Computed values

Ga24SnGe5O48 [P2/m] by r2SCANh => volume 10.9 Å³ per atom
hexagonal Zr3Cu4Ge2 [#189], (11-20) facet by r2SCAN => adsorption energy of whole H2O in r2SCAN -1.19 eV